Compound & Space group & Functional & Result \\
\hline
HfSn₂S₃Se₃ & No. 146 & PBE0 & computed lowest direct band-gap energy E_dir 2.253 eV \\
HfPdCuIn & F-43m & DFT (LDA) & formation enthalpy -0.5 eV atom⁻¹ \\